## tetragonal WNi₃Zn₂ in P4/mmm
PBEsol results
K_0: 201 GPa

## LaZrPt2Ge2 in P-3m1
SevenNet-l3i5 (machine-learned potential) results
K_0: 115 GPa

## tetragonal Zr₂PdZn₃In₂ in P-4m2
PBEsol results
K_0: 113 GPa

## Sc4Ga5Si3 in Cm
PBEsol results
K_0: 87 GPa

## triclinic Li₂MgSnSe₃S in P1
PBEsol results
K_0: 33 GPa

## orthorhombic Ba₂SnOS₃ in Immm
HSE06 results
K_0: 62 GPa

## Sc2MoAlGa2 in C2/m
HSE06 results
K_0: 117 GPa

## trigonal Ti₂Ge₃C₅ in P3m1
PET-MAD-S 1.6 (machine-learned potential) results
K_0: 162 GPa

## IrB2 in Pmmn
MACE-MPA-0 (machine-learned potential) results
remark: doubtful: it relaxed to a cell whose proportions differ from the given one's by over 8%
K_0: 285 GPa

## cubic MgYPdAg in F-43m
PBEsol results
K_0: 86 GPa

## InGaBi2 in I-42d
PBEsol results
K_0: 39 GPa

## tetragonal LaPt₃P in P4mm
PET-MAD-S 1.6 (machine-learned potential) results
K_0: 144 GPa

## rhombohedral CsTlBr₂ in R-3m
PBEsol results
K_0: 16 GPa

## monoclinic vanadium pentasulfide in P2₁/m
PET-MAD-S 1.6+D3(BJ) (machine-learned potential) results
K_0: 41 GPa

## cubic MgLu₃O in Pm-3m
PET-OMAD-S (machine-learned potential) results
K_0: 76 GPa

## monoclinic copper indium oxide in C2/m
PET-OMAD-S (machine-learned potential) results
K_0: 132 GPa

## Mo2WMn6Pt3 in C2/m
PBEsol results
K_0: 272 GPa

## L12 ZrPt3 in Pm-3m
r2SCAN results
K_0: 243 GPa

## tetragonal hafnium oxide in P4₂/nmc, at 5 GPa
PBEsol results
K_0: 233 GPa
expt.: HfO2 (PbCl2 type, Pnma) at ambient pressure: bulk modulus 340 GPa

## trigonal Zn₆S₃Se₂Te in P3m1
PBEsol results
K_0: 67 GPa

## Cs2CdSe2 in Ibam
PBEsol results
K_0: 19 GPa

## monoclinic Cs₂KTl₃I₆ in Cm
MACE-MPA-0 (machine-learned potential) results
K_0: 10 GPa

## tetragonal PtPdPb₄ in P4/mmm
HSE06 results
K_0: 73 GPa

## tetragonal Lu₅In in P4/mmm
SevenNet-0 (machine-learned potential) results
K_0: 55 GPa